Compound  Functional  Remark  Result
melt-quenched amorphous Ni$_{0.67}$Si$_{0.33}$  DFT (r2SCAN)  a learned potential made the glass  mass density (ρ) 7.341 g/cm³; average number of nearest neighbors per atom 11.863; average bond length 2.476 Å; formation energy -0.404 eV atom⁻¹
glassy Ge$_{0.43}$Se$_{0.4}$As$_{0.17}$  r²SCAN+rVV10  a learned potential made the glass  mass density (ρ) 4.72 g/cm³
glassy Zn$_{0.74}$Al$_{0.18}$Sn$_{0.08}$O$_{1.17}$  r²SCAN+rVV10  a learned potential made the glass  mass density (ρ) 5.07 g/cm³
glassy Si$_{0.57}$B$_{0.25}$P$_{0.18}$O$_{1.97}$  r²SCAN+rVV10  a learned potential made the glass  mass density (ρ) 2.186 g/cm³; elastic modulus (E) 49.368 GPa; average number of nearest neighbors per cation 3.785; average bond length 1.555 Å; formation energy -2.719 eV atom⁻¹